First-principles data

We ran HSE06 hybrid DFT on a (110)-oriented Al4 Ca1 Pt1 surface in Cmcm (12.1 Å film) (remark: doubtful: the cells may differ in a second way, such as a distortion that only some of them made, so their differences needn't come from the stated change) and found that its workfunction is 3.62 eV.

When a (101)-oriented Mo3 Ta2 V1 surface in P4/mmm (6.0 Å film) is calculated with DFT (PBEsol), the workfunction is 3.88 eV.

We ran WC on a (100)-oriented Ag1 Au2 surface in Cmcm (6.1 Å film) and found that its workfunction is 4.82 eV.

We ran HSEsol on a (10-10)-oriented Cu1 K4 Rb1 Sb2 surface in R-3m (8.5 Å film) and found that its workfunction is 2.52 eV.

When the (110) surface of Ag3Cu in P4/mmm (6.0 Å film) is calculated with DFT (PBEsol), the workfunction is 4.47 eV.

When a thin film exposing the (010) face of Co1 Ga2 Mg1 (about 7 Å thick (on the ordered crystal's own axes), with Al for the outermost Ga) is calculated with DFT-LDA, the workfunction is 4.32 eV.

We ran DFT-LDA on a (001) film of BaCuSe2 (about 9 Å thick (on the ordered crystal's own axes), with S for the outermost Se) and found that its workfunction is 4.75 eV.

We ran r2SCAN meta-GGA on a (001)-oriented Au2 Ni1 Zn2 surface in C2/m (10.6 Å film) and found that its workfunction is 4.46 eV.

When the (110) surface of Sr3CaZn2 in P4mm (8.1 Å film) is calculated with DFT (PBEsol), the workfunction is 2.79 eV.

When the (11-20) surface of Mg3Ga in P-6m2 (9.5 Å film) is calculated with DFT-LDA, the workfunction is 3.69 eV.

When a (100)-oriented In5 Pt1 surface in I4/mcm (10.5 Å film) is calculated with BEEF-vdW, the workfunction is 4.20 eV.

When a (100)-oriented Pt5 Sn1 surface in Cmmm (10.0 Å film) is calculated with r2SCAN meta-GGA, the workfunction is 5.24 eV.

When a (0001) film of Ta2WCo9 (about 12 Å thick ({111} on the underlying cubic axes), with Ru for the outermost Co) is calculated with DFT (PBEsol), the workfunction is 5.31 eV.

We ran AM05 on the point defect P_Te (site 3 of 3) in a sheet of Sb5 Sc1 Se6 Te3 (1 in 9) (remark: doubtful) and found that its workfunction is 4.85 eV.

When a (001) film of YIr4Ga6 (about 9 Å thick (on the ordered crystal's own axes), with Cd for the outermost Ga) is calculated with HSE06 hybrid DFT (remark: doubtful: this k-mesh is coarse for a metal), the workfunction is 3.95 eV.

When a (100)-oriented Mo4 Ta1 Ti1 surface in Cmmm (4.4 Å film) is calculated with r2SCAN meta-GGA, the workfunction is 4.49 eV.